Simulation summary

Within r²SCAN on HSE06 geometries, the (Hᵢ + N_O) complex in β-gallium sesquioxide (space group C2/m, no. 12) (charge +1, spin 1/2, on the O site with 3 Ga at a mean 1.87 Å, about C1 symmetry, nucleus: O with 3 Ga at 1.84 to 1.96 Å, 2.68 Å from the atom with the most spin) (remark: this charge is never the stable one) is found to have an oxygen-17 quadrupole coupling constant (QCC) of 5.39 MHz and a Voronoi atomic spin population ρ of 0.061 electrons.

The (Nᵢ + Hᵢ) complex in monoclinic hafnium(IV) oxide (space group P2₁/c, no. 14) (charge -1, spin 1/2, about C1 symmetry, nucleus: O with 4 Hf at 2.10 to 2.28 Å and 1 H at 2.20 Å, 2.58 Å from the atom with the most spin) was studied in r²SCAN on HSE06 geometries (remark: this charge is never the stable one), where its oxygen-17 quadrupole coupling constant (QCC) equals -1.06 MHz and its Voronoi atomic spin population ρ equals 0.018 electrons.

Al on Ti's site in tetragonal SrTiO3 (space group I4/mcm) (charge +1, spin 1, about C1 symmetry, nucleus: O with 1 Al at 1.89 Å, 1 Ti at 1.95 Å and 3 Sr at 2.77 to 2.82 Å, 2.61 Å from the atom with the most spin) was studied in r²SCAN on HSE06 geometries (remark: some of the distortion may be the host's own), where its oxygen-17 quadrupole coupling constant (QCC) equals -0.82 MHz and its Voronoi atomic spin population ρ equals 0.164 electrons.

Ti on Hf's site in HfZrO4 (space group Pc) (polar orthorhombic phase, Hf and Zr in alternate (001) planes, charge +2, spin 1, about C1 symmetry, nucleus: O with 1 Ti at 1.90 Å, 1 Zr at 2.25 Å and 1 Hf at 2.53 Å, 2.75 Å from the atom with the most spin) was studied in r²SCAN on HSE06 geometries (remark: a lower, rearranged state exists), where its oxygen-17 quadrupole coupling constant (QCC) equals -6.51 MHz and its Voronoi atomic spin population ρ equals 0.458 electrons.

Within r²SCAN on HSE06 geometries, As on Si's site next to a vacancy of O in α-quartz SiO2 (space group P3221) (charge 0, spin 1/2, about C1 symmetry, nucleus: O with 1 Si at 1.60 Å and 1 As at 1.78 Å, 4.56 Å from the atom with the most spin) is found to have an oxygen-17 quadrupole coupling constant (QCC) of -6.46 MHz and a Voronoi atomic spin population ρ of 0.078 electrons.

Within r²SCAN on HSE06 geometries, N on O's site in MgO (space group Fm-3m) (charge 0, spin 1/2, about D3d symmetry, nucleus: O with 6 Mg at 2.08 to 2.11 Å, 3.01 Å from the atom with the most spin, mean of 6 alike) is found to have an oxygen-17 quadrupole coupling constant (QCC) of 0.39 MHz and a Voronoi atomic spin population ρ of -0.002 electrons.

Within r²SCAN on HSE06 geometries, Au on Zn's site in wurtzite ZnO (space group P63mc) (charge +2, spin 1/2, about Cs symmetry, nucleus: O with 3 Zn at 1.95 to 2.06 Å and 1 Au at 2.01 Å, 3.48 Å from the atom with the most spin, mean of 2 alike) is found to have an oxygen-17 quadrupole coupling constant (QCC) of -5.85 MHz and a Voronoi atomic spin population ρ of 0.045 electrons.

Fe_Si in sinoite (disilicon dinitride oxide) (charge -1, spin 5/2, about C1 symmetry, nucleus: O with 1 Si at 1.58 Å and 1 Fe at 1.82 Å, 1.82 Å from the atom with the most spin) was studied in r²SCAN on HSE06 geometries, where its oxygen-17 quadrupole coupling constant (QCC) equals -2.67 MHz and its Voronoi atomic spin population ρ equals 0.192 electrons.

Si_Zr in monoclinic zirconium(IV) oxide (charge +1, spin 1/2, about C1 symmetry, nucleus: O with 3 Zr at 2.07 to 2.18 Å and 1 O at 2.38 Å, 2.38 Å from the atom with the most spin) was studied in r²SCAN on HSE06 geometries, where its oxygen-17 quadrupole coupling constant (QCC) equals -2.57 MHz and its Voronoi atomic spin population ρ equals 0.183 electrons.

The (V_O + V_Al) complex in theta-aluminum(III) oxide (space group C2/m, no. 12) (charge +2, spin 3/2, on the Al site with 4 O at a mean 1.77 Å and the O site with 3 Al at a mean 1.83 Å, about Cs symmetry, nucleus: O with 3 Al at 1.79 to 1.94 Å, 4.77 Å from the atom with the most spin, mean of 2 alike) was studied in r²SCAN on HSE06 geometries (remark: the ground state is unsure), where its oxygen-17 quadrupole coupling constant (QCC) equals -5.35 MHz and its Voronoi atomic spin population ρ equals 0.417 electrons.

Fe_In in bixbyite diindium trioxide (charge +1, spin 2, on the In site with 6 O at a mean 2.19 Å, about C2 symmetry, nucleus: O with 1 Fe at 2.03 Å and 3 In at 2.17 to 2.24 Å, 2.03 Å from the atom with the most spin, mean of 2 alike) was studied in r²SCAN on HSE06 geometries, where its oxygen-17 quadrupole coupling constant (QCC) equals -2.72 MHz and its Voronoi atomic spin population ρ equals 0.001 electrons.

Within r²SCAN on HSE06 geometries, P on Si's site next to interstitial O in beta-Si3N4 (space group P63/m) (charge 0, spin 1/2, about Cs symmetry, nucleus: O with 1 P at 1.49 Å, part of the defect, 4.48 Å from the atom with the most spin) is found to have an oxygen-17 quadrupole coupling constant (QCC) of -4.66 MHz and a Voronoi atomic spin population ρ of 0.000 electrons.